Simulation summary

compound; space group; method; result
Nb3Mo2Rh; P4/mmm; PET-MAD-S 1.6 (machine-learned potential); highest zone-centre vibration of the computed cell 242.8 cm⁻¹
Ga2TeSe; R3m; TASK; hole mass (harmonic mean over directions) 0.475 m_e
Li2TaBiO6; R3; MS1; volume 11 Å³ per atom
AgAlTeSe; Pm; r²SCAN; "density 5.074 g/cm³; mean distance to the nearest neighbour 2.503 Å; lattice constant a 6.043 Å; lattice constant b 4.261 Å; lattice constant c 8.679 Å; β of the conventional cell 90.79 °"
Hf3TaRh2; P4/mmm; GGA-PBEsol; resistivity times mean free path, ρλ (along c) 42.31 10⁻¹⁶ Ω m²
Mg2AlNbO6; R3; HSE; calculated band gap 5.3 eV
Rb2MnF5Br; I4mm; PBEsol+SOC; net magnetic moment 0.3 μB per atom
Cs2SrCaH6; Fm-3m; GGA-PBEsol; volume 20 Å³ per atom